DFT results

When Ru2Ni2Cu (C2/m) is calculated with PBE, the electronic DOS in a window of about ±0.2 eV centered on the Fermi energy is 1.152 states/eV per atom.

When the RuNiGe2 (110) surface (P4/mmm) (thickness t = 6.4 Å) is calculated with PBEsol, the electronic DOS in a window of about ±0.2 eV centered on the Fermi energy is 0.628 states/eV per atom.

We ran PBEsol on the (001) surface of Ti2VN3 (I4/mmm) (12.5 Å film) and found that its electronic DOS in a window of about ±0.2 eV centered on the Fermi energy is 0.528 states/eV per atom.

When the (10-10) surface of h-ZrRuP (P-62m) (22.2 Å film) is calculated with r2SCAN, the electronic DOS in a window of about ±0.2 eV centered on the Fermi energy is 0.595 states/eV per atom.

We ran PBE on the Mg2AgZn (110) surface (Fm-3m) (thickness t = 14.1 Å) and found that its electronic DOS in a window of about ±0.2 eV centered on the Fermi energy is 0.344 states/eV per atom.

When the HfNi2Si2 (100) surface (I4/mmm) (thickness t = 3.8 Å) is calculated with PBE, the electronic DOS in a window of about ±0.2 eV centered on the Fermi energy is 0.588 states/eV per atom.

When a (001) film of AuGa (about 13 Å thick) is calculated with LDA, the electronic DOS in a window of about ±0.2 eV centered on the Fermi energy is 0.337 states/eV per atom.

When Mo2CSi (Pmn2_1) is calculated with PBEsol, the electronic DOS in a window of about ±0.2 eV centered on the Fermi energy is 0.586 states/eV per atom.